Simulation summary

Formula, Symmetry, System, Theory, Result
Hf3Sn3N8, R-3m, -2% equibiaxial strain in (11-20), PET-MAD-S 1.6 (machine-learned potential), E(ε) − E(0) 13.62 meV/atom; average in-plane stress (tensile positive) -8.501 GPa
Ti3NbB4, Pm, -2.4% equibiaxial strain in (010), DFT (PBE), density of electronic states g(E) within roughly 0.2 eV on either side of the Fermi level 0.457 states/eV per atom; E(ε) − E(0) 21.46 meV/atom; average in-plane stress (tensile positive) -13.55 GPa